hybrid DFT (HSE06) predicts that the (001) facet of PtSi₂Zr (Cmcm, #63) (5.9 Å thick layer) (remark: doubtful: it includes the strain energy of another functional's geometry) has a surface formation energy of 1.7 J m-2.

DFT (PBEsol) gives AlPSZn (Cm, #8) a unit-cell edge length a of 6.641 angstrom, a unit-cell parameter b of 3.834 angstrom, a lattice parameter c of 6.612 angstrom, a crystal density of 3.253 g/cm3, an average distance from each atom to its closest neighbor of 2.315 angstrom and an avg. distance from P to its 4 NNs of 2.336 angstrom.

PET-MAD-S 1.6 (machine-learned potential) predicts that Mo substituting for Ti (Mo_Ti) (next to 6 Al and 6 Ti) in titanium aluminide (Pmma, #51) (1 out of 16) has an energy of substitution of 0.1 eV.

sX-LDA gives the (112̄0) facet of LuO₂Sc (R3̄m, #166) (3.5 Å thick layer) a theoretical electronic band gap of 0.0 eV.